Formula	Symmetry	Functional	Mean linear thermal expansion at 300 K in the full quasi-harmonic approximation by PBEsol [10⁻⁶/K]	Share of the positive part of the expansion at 300 K that modes with a negative Grüneisen parameter cancel, by PBEsol [%]	lab value
ZrFe4Al	F-43m	DFT-PBEsol	7.8	0.00	-
La2NiTiO6	P2_1/c	DFT-PBEsol	8.0	0.00	-
quaternary Heusler MnCoNiSn	F-43m	DFT-PBEsol	10.7	0.00	-
FeCoSi2	P21	DFT-PBEsol	7.8	0.00	-
spinel zinc chromite	-	DFT-PBEsol	4.3	13	linear thermal expansion coefficient 8.72 10⁻⁶/K (spinel)
coesite (SiO2)	C2/c	DFT-PBEsol	0.8	66	SiO2 (amorphous): linear thermal expansion coefficient 0.5 10⁻⁶/K (298 K)
Nd3Te4	I-43d	DFT-PBEsol	19.1	0.00	-
antifluorite dimagnesium silicide	-	DFT-PBEsol	15.4	0.00	linear thermal expansion coefficient 14.8 10⁻⁶/K (CaF2 type)